Computed values

Q: What does PBEsol on HSE06 geometries give for silicon replacing aluminum adjacent to silicon replacing aluminum in corundum (aluminum oxide) (charge -1, spin 1/2, about C3 symmetry, nucleus: O with 1 Si at 1.79 Å and 3 Al at 1.85 to 2.03 Å, 1.79 Å from the atom with the most spin, mean of 3 alike) (remark: this charge is never the stable one)?
A: The isotropic ¹⁷O hyperfine coupling a is -66.1 MHz, the axial ¹⁷O hyperfine coupling b (A∥ = a + 2b) is -10.4 MHz, the quadrupole coupling eQVzz/h of ¹⁷O is 1.81 MHz and the net spin on the atom (in its Voronoi cell) is 0.069 electrons.

Task: estimate the rev-vdW-DF2 result for a bilayer of MoSiGeN4 (N-Si-N-Mo-N-Ge-N from the bottom) on MoSiGeN4 (N-Ge-N-Mo-N-Si-N from the bottom) in AbBcBbA CbBaBbC stacking (stacking written from the bottom layer up, anion sites capitalized) (remark: not checked against measurements).
Answer: valence band maximum relative to the vacuum above -5.919 eV and conduction band minimum relative to the vacuum above -4.587 eV

Task: estimate the HSE result for the P21/c monoclinic phase of Hf$_{0.5}$Zr$_{0.5}$O$_{2}$ with Sr dopants on 3.12% of cation sites and W co-dopants on 3.12% (fully relaxed Hf$_{15}$Zr$_{15}$SrWO$_{64}$ supercell, one special quasi-random structure) (remark: not checked against measurements).
Answer: mean optical permittivity 4.42

Q: What does rev-vdW-DF2 give for the reaction Ru(EtCp)(dmpd)* → Ru(dmpd)* + (EtCp)* on Ru(10-15) precovered with 5.9 NH per nm² (1.69 nm² cell, dmpd: 2,4-dimethylpentadienyl) (remark: the barrier may be far too high, as the path may not begin at the reactant's lowest pose; the saddle has no imaginary mode on a rigid slab; the layer rearranges into a higher form than its reference, and a lower one may exist; the search may have missed a lower arrangement of the layer)?
A: The Ru-C distance in the transition state (breaking bond) is 3.11 Å, the net Bader charge on the adsorbate in the transition state is -0.66 e and the zero-point correction to the forward barrier is -0.03 eV.

Q: What does ωB97X-D3(BJ) give for the transition state of the gas-phase protolysis Mo(CH2CHCH2)Cp(CO)2 + (CH3)2NNH2 → Mo(CH3N(CH3)NH)Cp(CO)2 + CH3CHCH2 (reaction path with 2S+1 = 1)?
A: The H-C distance (forming bond) is 1.32 Å and the H-C Mayer bond order (forming bond) is 0.66.

Q: What does r2SCAN+rVV10 give for the band of the C-H stretch of CH3 bonded to N (the lower in wavenumber of 2 such; one mode per cell) at the reacting site after the step Hf(NEtMe)4 → Hf(NEtMe)3* + NEtMe* on bare Ge(100), with buckled dimers (p(2×2)) (1.3 nm² cell) (remark: the product may have lower forms)?
A: The harmonic wavenumber is 2897 cm-1, the anharmonic wavenumber (Morse estimate) is 2760 cm-1 and the harmonic wavenumber with D in place of H is 2086 cm-1.

Task: estimate the PBEsol on HSE06 geometries result for calcium replacing hafnium adjacent to a vacant oxygen site in monoclinic hafnia (space group P2$_{1}$/c, #14) (charge -1, spin 1/2, on the O site with 3 Hf at a mean 2.08 Å, about C1 symmetry, nucleus: O with 3 Hf at 2.04 to 2.18 Å, 3.73 Å from the atom with the most spin).
Answer: isotropic ¹⁷O hyperfine coupling a -7.40 MHz, axial ¹⁷O hyperfine coupling b (A∥ = a + 2b) -1.20 MHz, quadrupole coupling eQVzz/h of ¹⁷O 0.93 MHz and net spin on the atom (in its Voronoi cell) 0.033 electrons

Task: estimate the rev-vdW-DF2//r2SCAN+rVV10 result for the reaction NH2(surface) + HF(g) → F(surface) + NH3(g) on β-Si$_{3}$N$_{4}$(10$\bar{1}$0) with 4.5 NH$_{2}$ and 4.5 NH per nm², after replacing 0.8 NH$_{2}$ per nm² by F (1.32 nm² supercell) (remark: not checked against measurements).
Answer: mean reaction energy (from zero up to this coverage) -1.06 eV

Q: What does r2SCAN+rVV10 give for the etch step (*NH)(*O)SiF2 + HCl(g) → (*NH)SiClF2 + *OH (HCl breaking the Si-O back bond; once the site has reacted with 1 HF) on a-Si$_{2}$N$_{2}$O slab carrying 1.7 NH$_{2}$, 3.4 OH and 3.4 NH per nm² of surface (Si centre, initial d(Si–F) = 1.58, 1.60 Å, d(Si–O) = 1.62 Å, d(Si–N) = 1.68 Å, breaking the bond initially 1.62 Å long, 1.18 nm² cell) (remark: this method missed its lab check on barriers; a higher saddle may lie on the way; its edge-sharing tetrahedra may be unusually reactive; one patch of a glass that a learned potential made; one site of one small amorphous model; the saddle covers only a later part of the step; the surface is metastable, as it has a lower form)?
A: The transition-state energy (relative to the separated reactants) is 1.02 eV.

Q: What does PW6B95-D3(BJ)//ωB97X-D3(BJ) give for the gas-phase ligand exchange RuOF4 + Al(CH3)2Cl → RuOClF3 + Al(CH3)2F (remark: not checked against measurements)?
A: The transition-state enthalpy at 298 K (relative to the separated reactants, singlet path, step 2 of 2) is -90.3 kJ/mol.

Q: What does DD-PBE0 on HSE06 geometries give for tin replacing gallium adjacent to a vacant nitrogen site in gallium(III) nitride (charge +1, spin 1/2, about C1 symmetry, nucleus: Ga with 4 N at 1.93 to 1.95 Å, 6.51 Å from the atom with the most spin) (remark: the isotropic part lacks core polarization)?
A: The isotropic ⁶⁹Ga hyperfine coupling a is 50.3 MHz and the axial ⁶⁹Ga hyperfine coupling b (A∥ = a + 2b) is 2.24 MHz.

Task: estimate the optB86b-vdW on r2SCAN geometries result for tantalum in an interstitial position in molybdenum monocarbide (space group P$\bar{6}$m2, #187) (remark: not checked against measurements; it pushes an atom of Mo off its site).
Answer: solution energy (against bulk Ta) 8.24 eV

Task: estimate the HSE06 on r2SCAN geometries result for an In atom (neighbours O at 2.11, 2.18, 2.21, 2.21, 2.22 and 2.53 Å; nearest metal Zn at 2.91 Å; 3.64 Å from the defect) at an O vacancy with one H 3.6 Å away (charge 0; as H on metal; the missing O was bonded to 2 In and 2 Zn; the metals nearest to the vacant site are In at 1.9 Å, In at 2.2 Å, Zn at 2.3 Å, Zn at 2.5 Å and In at 3.5 Å) in amorphous In-Ga-Zn-O (In:Ga:Zn = 1:1:4) (remark: not checked against measurements; a learned potential made the glass; it may ionize in a larger cell; this method's Ga and In couplings were 30 to 70% too small in two measured radicals; the isotropic part lacks core polarization; this form is never the stable one in HSE06).
Answer: isotropic ¹¹⁵In hyperfine coupling 39.2 MHz, principal ¹¹⁵In hyperfine value (smallest in size) 37.9 MHz, principal ¹¹⁵In hyperfine value (middle in size) 38.2 MHz and principal ¹¹⁵In hyperfine value (largest in size) 41.5 MHz

Task: estimate the r2SCAN with semicore states result for an In atom (bonded to 6 O at 2.02 to 2.36 Å) in amorphous In-Ga-Zn-O (In:Ga:Zn = 10:1:1) (sample 5, generated by quenching, no defect introduced) (remark: such values missed their lab check, which had only other elements; a learned potential made the glass).
Answer: quadrupole coupling C_Q of ¹¹⁵In -330 MHz

Q: What does a mean-field microkinetic model on r2SCAN+rVV10//rev-vdW-DF2 (worse than guessing on published processes) give for thermal MoOCl$_{4}$/SiH$_{3}$CH$_{3}$ ALD of MoSi$_{2}$ on tetragonal MoSi$_{2}$(110) with Mo/Si termination (doses: 10 Pa for 2 s then 100 Pa for 10 s, with 5 s purges) (remark: this model missed its lab check; some by-products' volatility is assumed; no growth of MoSi2, with solid SiO2 favoured; that may be false, as this functional puts deposition too far uphill)?
A: The net Mo growth per cycle (400 °C) is 0.00 atoms/nm² and the net Si growth per cycle (400 °C) is 0.00 atoms/nm².

Task: estimate the ωB97M-V/SMD//B3LYP-D4 result for the second transition state in the aqueous oxidation of the Si-H bond of Si(OH)3-H by peracetic acid with HF (3 further explicit waters, etchant at 1 mol/L, its parts already together, multistep oxidation; at this point: H-O forms, Si-H breaks and O-O breaks).
Answer: Si-H Wiberg bond order (bond to the leaving group) 0.55, intrinsic atomic orbital charge on the central Si 1.72 e and intrinsic atomic orbital charge on the leaving H -0.19 e

Task: estimate the r2SCAN on r2SCAN+rVV10 geometries result for the reaction Si-Si + HCl → Si-Cl + H-Si of one molecule with one Si-Si bond in SiOₓ (amorphous, x = 1.75, cell formula Si$_{40}$O$_{70}$) (one site selected for a low-lying transition state, d(Si–Si) = 2.35 Å, attacked Si with 3 O and 1 Si neighbors, leaving Si with 3 O and 1 Si, ∠ at the latter = 102°, 103° and 132° from this bond) (remark: not checked against measurements; the glass is a bond-switching model).
Answer: energy of the molecule beside the bond before it reacts (relative to the free gas and the empty glass) -0.08 eV

Q: What does r2SCAN on HSE06 geometries give for tantalum replacing hafnium adjacent to an oxygen self-interstitial in HZO (space group Pc, #7) (polar orthorhombic phase, Hf and Zr in alternate (001) planes, charge -2, spin 1/2, about C1 symmetry, nucleus: Hf with 8 O at 2.10 to 2.59 Å, 3.32 Å from the atom with the most spin)?
A: The net spin on the atom (in its Voronoi cell) is 0.029 electrons.

Q: What does r2SCAN on HSE06 geometries give for aluminum replacing zirconium adjacent to hydrogen in an interstitial position in baddeleyite (zirconium dioxide) (charge +1, spin 1/2, about C1 symmetry, nucleus: Zr with 7 O at 2.02 to 2.33 Å, 2.14 Å from the atom with the most spin) (remark: a lower, rearranged state exists)?
A: The quadrupole coupling eQVzz/h of ⁹¹Zr is -27.7 MHz and the net spin on the atom (in its Voronoi cell) is -0.015 electrons.

Task: estimate the RPBE//rev-vdW-DF2 result for the reaction COH* → CO* + H* on Al-terminated Ni2Al3(10-11).
Answer: activation barrier from the adsorbed reactant 1.43 eV

Task: estimate the PBEsol ΔSCF on r2SCAN+rVV10 geometries result for a surface Cu atom (bonded to 2 H and O, and to C of the adsorbate; 0.7 Å below the adsorbate-free surface's top heavy atom) beside reacted AlEt3 (split into C4H10Al (on Cu and O) and C2H5O (with O from the slab, with no bond to the surface)) on clean (111) surface of Cu$_{2}$O (adsorbed at an areal density of 0.81/nm²) (remark: its lab check passed, but had no case like this; another termination may be more stable; the surface is metastable, as it has a lower form; other products may be lower; less sure for a transition metal in a compound).
Answer: core-level Cu 2p3/2 binding-energy shift (relative to the substrate's own line) 0.58 eV

Q: What does r2SCAN+rVV10 give for the etch step (*Si)3Si(OH) + HCl(g) → (*Si)2SiCl(OH) + *SiH (HCl breaking the Si-Si back bond) on slab of Si(111) in which every first-layer atom is bonded to one OH (cell area 1.15 nm²)?
A: The change in the cell's outward dipole (with the products adsorbed, from the surface before the step) is -0.14 e Å.

Task: estimate the LC-ωPBE-D3(BJ)/SMD//B3LYP-D4 result for the aqueous cleavage of the Si-N bond of Si(NH2)2(OH)-NHSiH3 (a cluster model of silicon nitride) by H3PO4 (6 further explicit waters, etchant at 1 mol/L, associative path) (remark: this method missed its lab check).
Answer: Gibbs energy of the product complex relative to the separated reactants (25 °C) -100.9 kJ/mol

Q: What does r²SCAN give for an O atom (bonded to 2 In and 2 Ga; to 2 In and 1 Ga without the defect; 3.15 Å from the defect) at interstitial H (charge -1; as a hydroxyl; nearest metals In at 2.6 Å, In at 2.6 Å, Ga at 2.7 Å, In at 2.7 Å and Ga at 3.0 Å) in amorphous In-Ga-Zn-O (In:Ga:Zn = 3:2:1) (remark: not checked against measurements; a learned potential made the glass; it may ionize in a larger cell; metals trap two of the electrons, and in HSE06 such forms are almost never as stable as charge +1; without the cell's charged background, about 0.2 eV higher per unit of positive charge; with the core hole its sign may differ)?
A: The initial-state O 1s binding-energy shift (relative to its element's mean in the defect-free film) is -0.06 eV and the initial-state O 1s binding-energy shift (relative to the same atom without the defect) is 0.09 eV.